DFT results

bare amorphous InGaZnO4, reaction Hf(NMe2)3* → Hf(NMe2)2* + NMe2* (further dissociation; following Hf(NMe2)4 → Hf(NMe2)3* + NMe2*; the grafted Hf is bonded to two O of the surface), 1.16 nm² cell | RPBE//r2SCAN+rVV10 (remark: not checked against measurements; one patch of a glass that a learned potential made; other bonds change too) | activation barrier relative to an intermediate: 1.08 eV | ΔE‡_rev (referenced to an intermediate): 1.00 eV
clean (0001) facet of α-phase Al2O3, ordered monolayer of the carboxylic acid C12H22O2 (R-COOH → RCOO* + H*, R = undec-10-enyl, H* on a surface anion), 2.56 molecules per nm², 1 per cell | r2SCAN+rVV10 on rev-vdW-DF2 geometries (remark: this kind of calculation missed its lab check; such changes were mostly too negative) | work function change upon coating (vacuum level shift, no band bending): -1.06 eV
a free-standing (010) film of 8 cation layers cut from non-polar orthorhombic (Pbcn) HfO2, indexed on a 4.9 × 5.7 × 5.2 Å cell, bare | PBEsol on r2SCAN+rVV10 geometries (remark: not checked against measurements) | E_surf (mean of both faces): 1.42 J m⁻² | relative energy ΔE referenced to monoclinic P21/c bulk: 415.5 meV per cation | bulk energy of the parent phase with respect to monoclinic P21/c bulk: 133.1 meV per cation | absolute value of the vacuum-level discontinuity across the film: 0.00 eV
the reaction Ti(CH3CH(CH3)O)4(NH)* → Ti(CH3CH(CH3)O)4* + NH* on N/Ti-terminated TiN(100) | harmonic transition-state theory on rev-vdW-DF2 (remark: this method missed its lab check on barriers; the barrier may be too low, as DFT didn't follow the whole path) | log10 k_fwd (s⁻¹) at 200 °C: -5.4 | log10 k_fwd (s⁻¹) at 300 °C: -2.3 | log10 k_fwd (s⁻¹) at 400 °C: -0.1 | 300 °C reverse rate constant per site at unit coverages, log10(k/s⁻¹): 3.5
clean (110) facet of Mo, reaction Mo(NMe2)4 → Mo(NMe2)3* + NMe2* (Mo(NMe2)4 = tetrakis(dimethylamido)molybdenum) at a full inhibitor layer of (dimethylamino)trimethylsilane (bound by SiMe3(NMe2) → SiC5H14N* + ½ H2; 2.0 per nm²), less one molecule per cell,, 1.54 nm² cell, gas at 10 Pa | transition-state theory on r2SCAN+rVV10 (remark: not checked against measurements; with estimated vibrations) | k_B T² d ln k/dT for the reaction from the adsorbed state at 250 °C: 0.17 eV | log10 of the pre-exponential factor for the reaction from the adsorbed state in s⁻¹ at 250 °C: 13.1 | log10 of the forward rate constant from the adsorbed state (s⁻¹) at 250 °C: 11.4 | common logarithm of the rate coefficient for the reverse process (per second) at 250 °C: 6.0 | log10 of the reaction probability at 250 °C: 0.0
amorphous indium gallium zinc oxide with an atomic ratio of In:Ga:Zn = 10:1:1, 14 O atoms (those within 4 Å of the defect) at an O vacancy (charge 0; the missing O was bonded to 2 In and 1 Zn; nearest metals In at 1.7 Å, In at 1.9 Å, Zn at 2.1 Å, In at 3.4 Å and In at 3.5 Å) | DFT-r2SCAN (remark: not checked against measurements; a learned potential made the glass; it may ionize in a larger cell) | mean initial-state chemical shift in O 1s binding energy with respect to the same sites in the defect-free host: 0.07 eV
interstitial H2 in amorphous In-Zn-O (In:Zn = 1:3), mean over sites beside voids, Fermi level at the conduction band minimum, against H2 gas | DFT-r2SCAN (remark: a learned potential made the glass; not checked against measurements) | defect formation energy (DFE) for q = 0, H2 in molecular form: 0.33 eV
W vacancy on Si-terminated W5Si3-type W5Si3(110), top atoms shifted to the lowest form found in the cut's own cell | DFT-PBEsol (remark: not checked against measurements) | effective formation energy at 300 °C relative to the stoichiometric bulk crystal: 1.66 eV
alpha-quartz SiO2, interstitial Cu atom (Cu_i) | DFT-r2SCAN (remark: the spin is unsure; a lower state may be missing) | number of unpaired electrons (q = +2): 1 | number of unpaired electrons (q = +1): 0.0 | number of unpaired electrons (q = -1): 0.0 | Cu local moment for q = +2 (PAW sphere): 0.68 μB
Ni2Si (space group Pnma), fluorine trapped by the silicon vacancy, F next to 10 Ni | r2SCAN+rVV10 on rescaled r2SCAN geometries (remark: not checked against measurements) | binding energy of interstitial fluorine to the vacancy excluding ZPE (positive for attraction): 2.17 eV | trapping energy of interstitial fluorine at the vacancy (positive if trapping is favourable, including r2SCAN zero-point energy): 2.20 eV
clean (0001) facet of Ru, reaction [CH3O3S]* + HfCl4 → Cl* + [CH3O3S]HfCl3* at a full inhibitor layer of methanesulfonic acid (bound by MeSO3H → CH3SO3* + ½ H2; 5.7 per nm²), 1.57 nm² cell, gas at 10 Pa | transition-state theory on rev-vdW-DF2//r2SCAN+rVV10 (remark: not checked against measurements; from a constrained structure, not a true saddle; the product can fall back, so it assumes a further step that takes 1 s; the top may be a constrained point on the way into the layer; with estimated vibrations) | common logarithm of the net per-site reaction rate in s⁻¹ at 150 °C, competition from other reactions ignored: -6.7 | common logarithm of the net per-site reaction rate in s⁻¹ at 250 °C, competition from other reactions ignored: -5.9 | common logarithm of the net per-site reaction rate in s⁻¹ at 350 °C, competition from other reactions ignored: -6.9
gaseous Si(NMe2)3(dmae), dmae: 2-dimethylaminoethoxo | PBE0-D3(BJ) | shortest Si-N distance, centre to ligand: 1.713 Å | longest Si-N bond length, centre to ligand: 3.882 Å | Si-O bond distance, center to ligand: 1.646 Å | IAO charge on the central Si: 1.56 e | net atomic charge of the central silicon atom by Bader partitioning: 3.19 e
wurtzite AlN, vacancy-H pair (V_N–H_i), charge 0 | DFT-r2SCAN | mean Bader charge on 2 Al atoms at 1.6 Å from the defect centre: 2.31 e | q_Bader(Al) for one atom 2.5 Å from the defect center (lower of 2 distinct values at this distance): 1.65 e | Bader charge of one Al atom 2.5 Å from the defect center (higher value of the 2 types at that distance): 1.81 e | mean Bader charge on 4 N atoms at 2.6 Å from the defect centre: -2.38 e | Bader charge of one Al atom 2.7 Å from the defect center: 2.40 e | Bader charge of one Al atom 2.8 Å from the defect center: 2.41 e
unsupported (110) slab of rutile SnO2 (space group P42/mnm) containing 8 cation layers, bare | r2SCAN+rVV10 (remark: not checked against measurements) | E_surf (mean of both faces): 1.54 J m⁻² | E − E_bulk(rutile, P42/mnm): 258.6 meV per cation | absolute value of the vacuum-level discontinuity across the film: 0.00 eV
HCl* + * → Cl* + H* on Al/Rh-terminated RhAl(110), with * a surface site | optB88-vdW//rev-vdW-DF2 (remark: not checked against measurements) | reaction energy with each species adsorbed separately: -1.45 eV
amorphous indium gallium zinc oxide with an atomic ratio of In:Ga:Zn = 1:3:2, O atom (neighbours Ga at 1.90 Å (which has 5 O), Ga at 1.94 Å (4 O), Zn at 2.18 Å (4 O), In at 2.25 Å (5 O); 1.91 Å from the defect) at an O vacancy (charge +2; the missing O was bonded to 3 Ga; nearest metals Ga at 1.9 Å, Ga at 1.9 Å, Ga at 2.4 Å, Zn at 2.7 Å and Zn at 3.1 Å) | DFT-r2SCAN (remark: not checked against measurements; a learned potential made the glass; without the cell's charged background, about 0.2 eV higher per unit of positive charge; with the core hole its sign may differ) | ΔE_B(O 1s, initial state) with respect to the pristine-film O average: 0.92 eV | O 1s binding energy shift in the initial-state approximation, relative to the same atom without the defect: 1.70 eV
In–N bond scission in In(OH)2(H2O)-NH2, a molecular model of InN, via acidic hydrolysis with H3O⁺ in water, 3 further explicit waters, etchant at 1 mol/L, hydrolysis | ωB97M-V/C-PCM//B3LYP-D4 (remark: this method missed its lab check; the metal has fewer neighbors than in many solids, so may react far more easily than its film; the metal may hold too few waters; ωB97M-V's barriers on metals are below measured ones) | effective activation Gibbs energy at 25 °C (maximum rise above the lowest preceding minimum, reactants included): 46.2 kJ mol⁻¹ | log₁₀(k_TST/s⁻¹) per bond (25 °C, [etchant] = 1 M): 4.7
layer of adsorbed CO on aluminum-terminated RuAl (100), 1.07 nm² cell | optB88-vdW//rev-vdW-DF2 (remark: not checked against measurements) | average adsorption energy per adsorbate at a coverage of 0.9 nm⁻² (negative if bound): -0.87 eV | average adsorption energy per adsorbate at a coverage of 5.6 nm⁻² (negative if bound): -0.89 eV | average adsorption energy per adsorbate at a coverage of 7.4 nm⁻² (negative if bound): -0.90 eV | average adsorption energy per adsorbate at a coverage of 11.2 nm⁻² (negative if bound): -0.87 eV | average adsorption energy per adsorbate at a coverage of 13.0 nm⁻² (negative if bound): -0.73 eV | average adsorption energy per adsorbate at a coverage of 14.9 nm⁻² (negative if bound): -0.57 eV
c-In2O3, Ga-N pair (Ga_In–N_O), charge -1, C1 symmetry | RPBE at r2SCAN's lattice | d(N–Ga) at the defect: 1.974 Å
one H2O molecule on free-standing pristine monolayer 1H-MoS2 | RPBE-D3(0) on r2SCAN+rVV10 geometries (remark: r2SCAN+rVV10 missed its lab check on the few such cases measured) | energy of the physisorbed state relative to the separated adsorbate and surface: -0.152 eV
gas-phase reaction SiH3N(CH3)2 → HN(CH3)2 + SiH2 | r2SCAN+rVV10//PBE0-D3(BJ) (remark: not checked against measurements) | reaction enthalpy at 298 K: 292.8 kJ mol⁻¹
oxygen vacancy near the a-Al2O3/a-In3GaZn2O8 interface, 2.0 Å into the amorphous Al2O3 from interface 1, at a site bonded to 2 Al + 1 In | DFT-HSE06 (remark: one site in one model; one charge is only metastable; a nearby site is lower; a lower state of another sort isn't counted; includes a wider rearrangement of the stack; not converged with the cell's size; a lower structure may be missing; this method missed its lab check) | Fermi level above the amorphous Al2O3 VBM at which charge states +2 and 0 have equal formation energy: 2.65 eV | CTL (+2/0) depth below the a-Al2O3 CBM: 2.79 eV
isolated neutral Kr–Sb diatomic system, lowest electronic state found, relative to the separate atoms | scalar-relativistic ωB97M-V (remark: not checked against measurements) | interatomic potential at 2.2 Å: 3.419 eV | interatomic potential at 2.4 Å: 2.106 eV | interatomic potential at 2.6 Å: 1.526 eV | interatomic potential at 2.8 Å: 0.900 eV | interatomic potential at 3 Å: 0.485 eV | interatomic potential at 3.25 Å: 0.209 eV
bare anatase TiO2(101), ordered monolayer of the alcohol C8H18O (R-OH → RO* + H*, R = octyl, H* on a surface anion), 2.58 molecules per nm², 1 per cell | r2SCAN+rVV10 on rev-vdW-DF2 geometries (remark: this kind of calculation missed its lab check; such changes were mostly too negative; protons moved, so the layer isn't quite the equation's product) | work function change upon coating (vacuum level shift, no band bending): -1.36 eV
SiH2F adsorbed on the silicon-terminated (021) face of the C49 polymorph of TiSi2 (a axis shortest, b axis longest) | optB88-vdW//rev-vdW-DF2 (remark: the same calculation in rev-vdW-DF2 missed its lab check) | formation energy referenced to gas-phase HF, SiH4 and H2: -2.01 eV
gaseous B(CF3)2, name: bis(trifluoromethyl)boron | ωB97M-V without VV10//ωB97X-D3(BJ) (remark: not checked against measurements) | mean electronic polarisability at zero frequency: 6.88 Å^3
amorphous Si3N4 with 4.3 NH2 and 4.3 NH per 100 Å² of surface, reaction Ru(tmm)(CO)3 → Ru(tmm)(CO)2* + CO (Ru(tmm)(CO)3 = tricarbonyl(trimethylenemethane)ruthenium) at a full inhibitor layer of CF3COOH (bound by CF3COOH + NH2* → C2O2F3* + NH3; 3.4 per nm²), less one molecule per cell,, 1.16 nm² cell, gas at 10 Pa | transition-state theory on r2SCAN+rVV10 (remark: not checked against measurements; an unconfirmed saddle; its edge-sharing tetrahedra may be unusually reactive; one patch of a glass that a learned potential made; the slab has a lower form; with estimated vibrations) | common logarithm of the net per-site reaction rate in s⁻¹ at 150 °C, competition from other reactions ignored: -14.2 | common logarithm of the net per-site reaction rate in s⁻¹ at 250 °C, competition from other reactions ignored: -11.5 | common logarithm of the net per-site reaction rate in s⁻¹ at 350 °C, competition from other reactions ignored: -9.7
Σ9 (111)/(-1-15)[1-10] asymmetric tilt grain boundary in diamond-cubic Si | DFT-HSE06 (remark: not checked against measurements) | specific grain boundary energy: 0.716 J m⁻²
Br-covered Ge(111), reaction H(g) + Br* → HBr(g) (abstraction by a radical) at a surface Ge atom, 1.25 nm² cell | RPBE//r2SCAN+rVV10 (remark: r2SCAN+rVV10 missed its lab check on barriers; no saddle was found) | overall kinetic barrier for reaction and desorption (largest cumulative climb between any state and a later one): 0.07 eV
α-GaN, Al-vacancy pair (Al_Ga–V_Ga), charge -1, spin 1, about C1 symmetry, nucleus: Ga with 4 N at 1.93 to 1.98 Å, 1.93 Å from the atom with the most spin | DFT-HSE06 | nuclear quadrupole coupling constant (NQCC) of gallium-69: 16.8 MHz | asymmetry parameter η: 0.16 | integrated spin magnetization in the atom's Voronoi volume: -0.006 electrons | local s-channel spin population (PAW-sphere projection): -0.005 electrons | l = 1 component of the spin population in the atom's PAW sphere: -0.011 electrons | d-orbital spin population in the atom's PAW sphere: 0.008 electrons
Cu(100) with a terrace Br density of 3.9 per nm², etch step *CuBr + *Br → CuBr2(g) (the Cu is an adatom, and takes Br from the terrace), 1.01 nm² cell | r2SCAN+rVV10 (remark: not checked against measurements; the open-shell product is less sure) | overall barrier height with desorption, max(E_j − E_i) for state j after state i: 3.91 eV
single Cu atom on S-deficient freestanding monolayer 1T-ZrS2, with a closest pair of S atoms removed from the top and bottom surfaces, where it lands, in a periodic sheet of 46 atoms | r2SCAN+rVV10 | E_HOMO vs. vacuum level on the side with the atom: -5.21 eV | bottom empty electronic level, measured from the vacuum level on the side where the atom sits: -5.09 eV